DFT results

crystal, case, theory, remark, result
"SiOCH model surface of methylated a-SiO2 (2.8 Si-CH3/nm², 1.4 OH/nm²)", "reaction O-H* + HfCl4 → O-HfCl3* + HCl at a full inhibitor layer of (dimethylamino)trimethylsilane (bound by SiMe3(NMe2) + H* → SiC3H9* + C2H7N; 0.7 per nm²), 1.45 nm² cell", r2SCAN+rVV10, one patch of a glass that a learned potential made; the slab may have a lower form, transition-state Bader charge of the reacting O atom -1.47 e; transition-state Bader charge of the reacting H atom 0.48 e; transition-state Bader charge of the reacting Hf atom 2.49 e; transition-state Bader charge of the reacting Cl atom -0.52 e
a-Al2O3 (7.2 OH/nm²), "reaction Mo(CO)6 → Mo(CO)5* + CO at a full inhibitor layer of pyridine (bound by pyridine → pyridine*; 0.9 per nm²), 1.11 nm² cell", r2SCAN+rVV10, one patch of a glass that a learned potential made; the slab has a lower form, transition-state Bader charge of the reacting O atom -1.41 e; transition-state Bader charge of the reacting Mo atom 1.49 e; transition-state Bader charge of the reacting C atom 1.10 e